DFT results

1. calcium osmium silicide (CaOs2Si2) (space group No. 139), element: Ca: r²SCAN+rVV10 principal EFG component Vzz at Ca -3.78 10²¹ V/m², field-gradient asymmetry (Vxx − Vyy)/Vzz at the Ca nucleus 0.00, magnitude of the ⁴³Ca quadrupole coupling constant (QCC) 3.73 MHz, highest nuclear quadrupole resonance frequency of calcium-43 0.80 MHz
2. calcium titanium oxide (Ca2TiO4) (space group No. 138): DD-r²SCANH calculated band gap 4.48 eV
3. Li2LaPd2 (space group I4/mmm): r²SCAN magnetic moment 0.00 μ_B/atom
4. Sb2TeSe2 (space group No. 164): r²SCAN+rVV10 (remark: without LO-TO splitting) highest-frequency Γ mode without LO–TO splitting 197 cm^-1
5. BaAuTl3 intermetallic (space group No. 107): r²SCAN calculated density 10.37 g/cm³, energy above the lowest-energy combination of other phases 4 meV per atom, cohesion energy 2.75 eV per atom, total density of states (TDOS) at EF 0.52 per eV per atom
6. SrSiS3 (space group No. 64), gap: G0W0: the Bethe-Salpeter equation (on r²SCAN's bands, from G0W0's gap) calculated lowest dipole-allowed excitonic transition energy (using the G_0W_0 gap) 4.99 eV
7. calcium lead molybdenum oxide (Ca2PbMoO6) (space group No. 146): r²SCAN calculated density 5.70 g/cm³, energy above the lowest-energy combination of other phases 50 meV per atom, cohesion energy 5.46 eV per atom
8. Rb2SiSb2 (space group Ibam): r²SCAN electronic dielectric constant 6.59
9. magnesium cadmium platinum oxide (MgCdPtO4) (space group No. 74): HSE calculated band gap 2.67 eV
10. MgAuAl intermetallic (space group No. 62): r²SCAN magnetic moment 0.00 μ_B/atom
11. LiMg3Pt2 (space group Pn-3m): r²SCAN+rVV10, from the optical spectrum intraband plasma frequency 4.47 eV
12. HfRe2O9 (space group P-4m2): r²SCAN calculated density 5.52 g/cm³, energy above the lowest-energy combination of other phases 23 meV per atom, cohesion energy 6.08 eV per atom